formula	space group	case	functional	remark	result
(-111)-oriented monoclinic HfO2 after surface hydroxylation (2.3 × 10¹⁴ terminal and 2.3 × 10¹⁴ bridging OH groups/cm²)	-	Si atom (bonded to 4 Br, and to 2 O of the surface) of intact adsorbed SiBr4, adsorbate coverage of 0.76 per nm²	r²SCAN ΔSCF on r²SCAN+rVV10 geometries	its lab check passed, but had no case like this; partly dissociated, with a bond stretched by over 18%; at best metastable, as a reacted form is lower	binding energy Eb of the silicon 2p3/2 level with respect to the vacuum level of the surface without adsorbates (calibrated to one measured line) 107.83 eV
amorphous In-Zn-O with In:Zn = 1:5	-	O atom (neighbours Zn at 1.93 Å (which has 4 O), Zn at 2.00 Å (4 O), In at 2.10 Å (5 O), Zn at 2.16 Å (5 O); 2.53 Å from the defect) at an O vacancy (charge +2; the missing O was bonded to 3 In and 2 Zn; nearest metals In at 2.5 Å, In at 2.5 Å, Zn at 2.5 Å, In at 2.6 Å and Zn at 2.7 Å), spectrum broadened by 1 eV, photon energies calibrated using the experimental ZnO peak	LAK with a full core hole on r²SCAN geometries	such values missed their lab check; a learned potential made the glass	X-ray absorption onset E_onset at the O K edge (0.25 Mb criterion) 531.69 eV; O K-edge XAS centroid (528–548 eV) 538.25 eV; E_peak (O K-edge XAS, peak 1 of 2) 535.2 eV; energy of the 2nd of 2 peaks in the O K-edge XANES 536.7 eV
antipolar HfO2 (orthorhombic, Pbca, No. 61) with site occupancies of 3.12% Al (cation) and 1.56% H (anion)	-	fully relaxed Hf31AlO63H supercell, one special quasi-random structure	r²SCAN+rVV10	-	CN_eff(Al) 5.7; mean bond distance of Al to its bonded neighbours 1.973 Å; CN_eff(Hf) 6.8; mean bond distance of Hf to its bonded neighbours 2.130 Å; CN_eff(H) 3.0; mean bond distance of H to its bonded neighbours 2.106 Å
Ga1 N1	-	complex of gallium-site manganese and gallium-site lithium (Mn_Ga–Li_Ga), charge -2, spin 2, about Cs symmetry, nucleus: Mn with 4 N at 1.85 to 2.04 Å, part of the defect and with the most spin	hybrid DFT (HSE06)	transition-metal guests' couplings missed their lab check; the orbital term is left out, and may be large	⁵⁵Mn Fermi contact parameter -111 MHz; axial hyperfine constant b(⁵⁵Mn) (A∥ = A_iso + 2b) -20.7 MHz
amorphous In-Ga-O with In:Ga = 1:2	-	H atom (neighbours Ga at 1.55 Å (which has 3 O); nearest O at 2.48 and 2.65 Å) at an O vacancy holding two H (charge 0; as two H on metals; the missing O was bonded to 2 Ga; nearest metals Ga at 1.7 Å, Ga at 1.9 Å, Ga at 2.6 Å, In at 3.4 Å and In at 3.5 Å)	LAK on r²SCAN geometries	such values missed their lab check, which had only other elements; a learned potential made the glass; includes a lasting rearrangement of the glass	C_Q(²H) 0.085 MHz; EFG asymmetry parameter η 0.10
amorphous In-Ga-Zn-O (In:Ga:Zn = 3:1:1)	-	O atom (bonded to 4 In; 3.25 Å from the defect) at an O vacancy holding one H (charge +1; as H on metal; the missing O was bonded to 4 In; nearest metals In at 2.1 Å, In at 2.2 Å, In at 2.6 Å, In at 2.6 Å and In at 3.7 Å)	LAK on r²SCAN geometries	such values missed their lab check; a learned potential made the glass	C_Q(¹⁷O) 1.70 MHz
S at the Σ9 (114)[1-10] symmetric tilt grain boundary in bcc W	-	most stable site, one solute atom per 0.85 nm²	DFT (r2SCAN)	-	smallest S-W spacing around the S solute 2.34 Å; q_Bader of the S solute -1.21 e; Voronoi volume of the S solute 14.4 Å3
Mg1 O1	-	complex of magnesium-site scandium and magnesium-site lithium (Sc_Mg–Li_Mg), charge +1, spin 1/2, about Cs symmetry, nucleus: O with 1 Sc at 2.06 Å, 4 Mg at 2.09 to 2.14 Å and 1 Li at 2.22 Å, 3.01 Å from the atom with the most spin, mean of 2 alike	DD-PBE0 on HSE06 geometries	HSE06, which gave the structure, may spread the hole too far	isotropic ¹⁷O hyperfine constant A_iso -1.62 MHz; ¹⁷O anisotropic HFCC A_aniso (A∥ = A_iso + 2A_aniso) -3.14 MHz; oxygen-17 quadrupole coupling constant (QCC) -0.76 MHz; Voronoi spin population of the atom 0.016 electrons
magnesium- and tin-codoped wurtzite AlN, with 8.33% and 8.33% of cation sites occupied, respectively	-	fully relaxed, one Al40Mg4Sn4N48 SQS, uniform switching through the layered hexagonal (P6_3/mmc) structure	DFT (LDA)	not checked against measurements	switching barrier Eb 187.4 meV per formula unit; end-point energy difference of the switching path (final minus initial) at fixed dopant arrangement 1.6 meV per formula unit; ferroelectric polarization Ps along c, half of the total reversal 2P_s 131.0 μC/cm2
3C-SiC (F-43m) with V on 6.25% of the Si sites (3.0×10²¹ cm⁻³)	-	periodic array of neutral dopants, at the undoped r2SCAN lattice, site symmetry -42m, no spin-orbit coupling	TASK on r²SCAN geometries	not checked against measurements; another form is close in energy, and other methods may prefer it	calculated mean position of the majority-spin V d level in the band gap with respect to the valence band top 1.53 eV; calculated lower band edge of the majority-channel V d gap level with respect to the VBM 1.42 eV; calculated E_top of the majority-spin V d gap level − E_VBM 1.63 eV; fractional occupation of the majority-spin V d level within the gap 100 %; percentage of the majority-spin V d level in the gap residing on V 82 %
NH2-terminated α-cristobalite SiO2(101) at 4.9 NH2 nm⁻²	-	etch step (*O)SiF3 + HF(g) + H2O(g) → *OH + H2O(g) + SiF4(g) (HF breaking the last Si-O back bond, with H2O as the proton's relay; once the site has reacted with 2 HF), periodic slab with a lateral area of 1.63 nm²	rev-vdW-DF2//r²SCAN+rVV10	r2SCAN+rVV10 missed its lab check on barriers; a higher saddle may lie on the way; a lower path may exist; a proton is already shared or passed in the adsorbed state; the saddle covers only a later part of the step; the surface is metastable, as it has a lower form	reaction barrier measured from the adsorbed initial state 0.88 eV
intermediate in the aqueous cleavage of the Si-O bond of SiH2(SiH3)-OH (a cluster model of silicon) by OH⁻	-	3 further explicit waters, etchant at 1 mol/L, associative path; at this point: adduct	B3LYP-D4/C-PCM	-	d(Si–O) for the bond to the leaving group 1.849 Å
the reaction HCHO* → CH2* + O* on Mo(110) precovered with 3.6 PF3 per nm²	-	1.12 nm² cell	rev-vdW-DF2	this method missed its lab check on clean surfaces' barriers; any barrier to entering the layer is left out	Ea,app (from the gas-phase reactant) -2.00 eV
hexagonal La2O3	-	lanthanum-site antimony (Sb_La), net spin moment: 0 μB for charge 0, 1 μB for charge -1	HISS	one charge is never the lowest (negative U); the host also self-traps holes; such values missed their lab check	vertical emission energy for radiative capture of a hole by the defect in charge state -1 3.02 eV
clean silicon (111) surface with its 2×2 adatom–rest-atom reconstruction	-	C atom (bonded to H, C and N; one of 2 alike) of intact adsorbed pyridine, adsorbate coverage of 0.65 per nm²	r²SCAN ΔSCF on r²SCAN+rVV10 geometries	not checked against measurements; the real surface's full reconstruction is left out; less sure, as electrons probably drifted into a level that the hole pulls down	C 1s CLS vs. C bound to H, N and another C in gas-phase C5H5N -1.69 eV; final-state (screening) part of the C 1s shift (relative to C bonded to H, N and C in gaseous pyridine) -2.23 eV
H3O⁺-promoted hydrolysis of the Si–N bond of the Si3N4 model cluster Si(NH2)2(OH)-NHSiH3 in water	-	extra explicit waters: 2, etchant: 1 M, mechanism: associative	DLPNO-CCSD(T)/CBS//B3LYP-D4 plus ωB97M-V/SMD solvation	this method missed its lab check	Gibbs free energy of association of the separated reactants into the reactant complex at 25 °C -29.9 kJ mol⁻¹; activation free energy from the separated reactants to the first transition state (Si–O bond formation) at 25 °C -10.1 kJ mol⁻¹; free-energy difference at 25 °C (first intermediate, an adduct, minus separated reactants) -20.2 kJ mol⁻¹; TS2 free energy vs. free reactants (3 H transfers, 25 °C) -5.7 kJ mol⁻¹; relative Gibbs energy of the adduct INT2 (25 °C, separated reactants as zero) -79.9 kJ mol⁻¹; ΔG(separated reactants → adduct IM3) at 25 °C -40.1 kJ mol⁻¹
Ir_n (n = 5) on a fluorinated α-Al2O3(0001) slab with 15.3 bridging F per nm²	-	lowest-energy flat-lying configuration	r²SCAN+rVV10	the flat form isn't level	shortest intracluster Ir–Ir distance 2.29 Å; shortest distance to a surface F atom 3.20 Å; qB(cluster) 0.08 e; total Hirshfeld spin moment of the cluster 7.0 μB; adhesion energy from a single-point free-cluster reference at the supported geometry (positive if bound) 0.61 eV
Ce1 O2	No. 225	CaF2-type, under uniaxial tensile stress along [100]	DFT (PBEsol)	the same calculation in r2SCAN missed its lab check; in r2SCAN an instability sets in before the peak	ideal strength in tension (first peak of the true stress vs. strain curve) 76.4 GPa
CuAl2	I4/mcm	free-standing 1.12 nm thick (101) film, 18 atomic layers, both faces Al-terminated and cut 0.34 Å above the next Cu layer, with 4.3 Cl atoms/nm² adsorbed in an ordered layer on the top face, 300 K, current along [010]	RPBE on rescaled r²SCAN geometries	not checked against measurements	ballistic electrical conductance per unit transverse length 7.09 G₀/nm; ballistic conductance normalised to cross-sectional area 0.479 ×10¹⁵ S/m²; ballistic conductance per unit area normalised by its bulk value 0.508; (σ/τ)/(σ/τ)_bulk at equal constant τ 0.291
Al3 Ga1 P4	No. 215	aluminum-site tantalum (Ta_Al), ordered alloy	DD-RSH-CAM	spin-orbit coupling matters here, and is left out; less sure for a partly filled d or f shell	transition level ε(2+/+) measured from the VBM 0.64 eV; transition level ε(2+/+) measured down from the CBM 1.82 eV; transition level ε(+/0) measured from the VBM 1.30 eV; transition level ε(+/0) measured down from the CBM 1.16 eV
Ga1 P1	-	complex of gallium-site silicon and phosphorus-site oxygen (Si_Ga–O_P), charge state +1, total spin 1/2, point group approx. Cs	r²SCAN on HSE06 geometries	this charge is never the stable one	total net spin on gallium atoms 0.62 electrons; total net spin on oxygen atoms 0.08 electrons; total net spin on phosphorus atoms 0.28 electrons; total net spin on silicon atoms 0.02 electrons
the reaction CH3CH2I* → CH3CHI* + H* on Ru(0001) precovered with 9.8 O per nm²	-	1.02 nm² cell	rev-vdW-DF2	this method missed its lab check on clean surfaces' barriers; the layer rearranges into a higher form than its reference, and a lower one may exist; any barrier to entering the layer is left out	Ea,app (from the gas-phase reactant) 0.11 eV
beta-Ga2O3	-	complex of a missing gallium atom and gallium-site indium (v_Ga–In_Ga), charge -1, spin 1, on the Ga site with 4 O at a mean 1.84 Å and the Ga site with 6 O at a mean 2.00 Å, about Cs symmetry	PBEsol on HSE06 geometries	-	total net spin on gallium atoms -0.03 electrons; total net spin on indium atoms 0.00 electrons; total net spin on oxygen atoms 2.03 electrons
reaction Sc(CH3C(O)CHC(CH2)O)* → Sc* + CH3C(O)CHC(CH2)O* on Sc/Si-terminated ScSi(010) (axes c < a < b)	-	-	optB88-vdW//rev-vdW-DF2	this method puts whole depositions too far uphill	reaction energy for separately adsorbed reactants and products 1.55 eV